Computed values

orthorhombic LaCu₄Al₂ (Pnma) was studied in DFT (LDA), where its shear modulus equals 42 GPa and its Young's modulus equals 113 GPa.

Within RPBE, a (101) slab of tetragonal YNb₂Ga₄ (I4/mmm) is found to have an adsorption energy of whole N2 in RPBE of -0.50 eV.

Within DFT (r2SCAN), cubic Gd₃In (Pm3̄m) is found to have a density of 8.35 g/cm³, an energy above competing phases of -18 meV/atom, a cohesive energy of 4.00 eV/atom and a states at Fermi level of 0.73 per eV per atom.

AgHg2GaTe4 (I-42m) was studied in a fit to the RPA's screening (on r2SCAN's bands), where its inverse range of the screening equals 1.13 Å⁻¹.

orthorhombic TiTa₄W₃ (Pmmm) was studied in DFT-PBEsol, where its density equals 16.52 g/cm³, its energy above competing phases equals 18 meV/atom and its states at Fermi level equals 0.89 per eV per atom.

monoclinic AgAlSeS (Cc) was studied in DFT (r2SCAN), where its electronic permittivity by r2SCAN equals 5.68.

Within DFT (r2SCAN), tetragonal LuZr₅Ge₄ (P4/m) is found to have a formation energy of -0.85 eV per atom.

Within r2SCAN+U+rVV10, monoclinic ZnFeSi₂O₆ (C2/c) is found to have a largest atomic moment of 3.43 μB, a magnetisation of 0.00 T and a lead of parallel spins over the best other order of -1 meV per magnetic atom.

The (10-13) surface of MnFeGa (P63/mmc) was studied in DFT (r2SCAN), where its work function equals 4.18 eV.

Within hybrid DFT (HSE06), tetragonal barium tantalum oxynitride (P4/mmm) is found to have a calculated least direct gap of 1.55 eV.

Within DFT (r2SCAN), orthorhombic CsPbPS₄ (Pnma) is found to have a depth of the self-trapped hole's level of 1.46 eV and a hole self-trapping energy of 0.44 eV.

orthorhombic Rh₂Si (Pnma) was studied in DFT (r2SCAN), where its formation energy equals -0.74 eV per atom.

Within the study of doping limits (r2SCAN, against HSE06's band edges), monoclinic Mg₂HgTe₃ (Cc) is found to have a n-type doping limit below the conduction-band bottom of 0.18 eV and a p-type doping limit above the valence-band top of 0.22 eV.

A (112̄) slab of monoclinic TaV₅C₄ (C2/m) was studied in DFT (r2SCAN), where its work function equals 4.14 eV.

The (111) surface of Cr2B3 (Cmcm) was studied in DFT (r2SCAN), where its surface energy equals 2.45 J/m².

Within hybrid DFT (HSE06), Co(C5H3ON4)(N3)·H2O (P21/c) is found to have a calculated band gap of 3.32 eV.